{"compound": "V₁₂Ga₃Sn", "space_group": "Pmmm, orthorhombic", "method": "DFT-r2SCAN", "lattice parameter along the a axis [Å]": 4.824, "b [Å]": 4.828, "lattice parameter c [Å]": 9.511}
{"compound": "Zn₃In₂Se₆", "space_group": "P3m1, trigonal", "system": "neutral interstitial copper, 33 atoms/cell", "method": "HSE06+D3(BJ)", "remark": "doubtful", "net magnetic moment of the simulation cell (spin only) [μ_B]": 0.500, "maximum atom-resolved spin moment [μ_B]": 0.031}
{"compound": "RhZn₂Ga", "space_group": "P4/mmm, tetragonal", "system": "neutral gallium monovacancy, 32 atoms/cell", "method": "HSE03", "DOS within ~0.4 eV of EF [states/eV per atom]": 0.348}
{"compound": "HfMn₄Ga", "space_group": "F-43m, cubic", "system": "germanium atom occupying a gallium lattice site, 1 in every 4 substituted", "method": "MS-PBEl", "remark": "doubtful: the result may owe much to the strain of another method's geometry", "DOS within ~0.4 eV of EF [states/eV per atom]": 1.171, "spin polarization around the Fermi energy [%]": -1.91, "net magnetic moment of the simulation cell (spin only) [μ_B]": 30.97, "maximum atom-resolved spin moment [μ_B]": 2.192}
{"compound": "PbMn2Br6", "system": "Cl substituting for Br (next to 3 Mn) in a sheet, 1 in 18", "method": "HSE03", "theoretical maximum gap around the Fermi energy [eV]": 4.100, "theoretical E_gap (HOMO-LUMO) [eV]": 4.100, "net magnetic moment of the simulation cell (spin only) [μ_B]": 30, "maximum atom-resolved spin moment [μ_B]": 4.574}
{"compound": "V₆W₅Mo", "space_group": "C2/m, monoclinic", "system": "tantalum atom occupying a tungsten lattice site (site 2 of 3), 1 in every 10 substituted", "method": "OFR2", "DOS within ~0.4 eV of EF [states/eV per atom]": 0.979}
{"compound": "NbPtGe", "space_group": "Pnma, orthorhombic", "system": "(010)-oriented surface, 9.8 Å slab", "method": "DFT-HSE06", "DOS within ~0.2 eV of EF [states/eV per atom]": 0.488}
{"compound": "PdNi2S4", "space_group": "I41/amd", "system": "Co substituting for Ni, 1 in 8", "method": "AM05", "DOS within ~0.4 eV of EF [states/eV per atom]": 0.509}